DFT results

crystal  space group  functional  V/N [Å³/atom]
NiAg2Zn5  Amm2  LDA  13